[r²SCAN + SOC] Mg2PtSi [P63/mmc], mobile holes (h⁺) (remark: The undoped crystal's own electrons and holes change the coefficient by 10 μV/K or more up to 10²¹ per cm³ at 300 K, up to 10²¹ at 600 K and up to 10²¹ at 900 K, and the second set's often at heavier doping and lower temperature too. Those values hang on the overlap, and on giving electrons and holes the same relaxation time): S (900 K, doping 1e+21 cm⁻³) = 4 μV/K
[r²SCAN + SOC] CaIn4Rh [Pmma], electrons as charge carriers (remark: The undoped crystal's own electrons and holes change the coefficient by 10 μV/K or more up to 10²¹ per cm³ at 300 K, up to 10²¹ at 600 K and up to 10²¹ at 900 K, and the second set's often at heavier doping and lower temperature too. Those values, of which some even have their sign reversed, hang on the overlap, and on giving electrons and holes the same relaxation time. HSE06 gives these bands no gap): S (900 K, doping 1e+18 cm⁻³) = 6 μV/K, S (900 K, doping 1e+19 cm⁻³) = 6 μV/K, S (900 K, doping 1e+20 cm⁻³) = 6 μV/K, S (900 K, doping 1e+21 cm⁻³) = 7 μV/K
[HSE06 + SOC] S2Sn [R-3m], mobile holes (h⁺): S (900 K, doping 1e+18 cm⁻³) = 845 μV/K, S (900 K, doping 1e+19 cm⁻³) = 646 μV/K, S (900 K, doping 1e+20 cm⁻³) = 448 μV/K, S (900 K, doping 1e+21 cm⁻³) = 253 μV/K
[HSE06 + SOC] BiAsSe3 [P21/m], electrons: S (900 K, doping 1e+18 cm⁻³) = 26 μV/K
[r²SCAN + SOC] GaSe [P-6m2], mobile holes (h⁺): S (900 K, doping 1e+21 cm⁻³) = 58 μV/K
[HSE06 + SOC] AlC2Zr3 MAX phase [P63/mmc], mobile holes (h⁺): S (900 K, doping 1e+18 cm⁻³) = 13 μV/K, S (900 K, doping 1e+19 cm⁻³) = 13 μV/K, S (900 K, doping 1e+20 cm⁻³) = 14 μV/K, S (900 K, doping 1e+21 cm⁻³) = 15 μV/K
[HSE06 + SOC] Sr3Ge2N2 [P21/m], electrons: S (900 K, doping 1e+18 cm⁻³) = -9 μV/K, S (900 K, doping 1e+19 cm⁻³) = -9 μV/K, S (900 K, doping 1e+21 cm⁻³) = -5 μV/K
[r²SCAN + SOC] 14H-SiC [P3m1], holes: S (900 K, doping 1e+18 cm⁻³) = 750 μV/K, S (900 K, doping 1e+19 cm⁻³) = 552 μV/K, S (900 K, doping 1e+20 cm⁻³) = 355 μV/K, S (900 K, doping 1e+21 cm⁻³) = 171 μV/K